MoS2, sheet, +1% uniaxial strain in its plane, at right angles to a shortest lattice vector by DFT (PBE) => ionization energy 5.90 eV
Ga4Te2SeS (space group No. 8) by PET-OMAD-S (machine-learned potential) => formation energy -0.31 eV per atom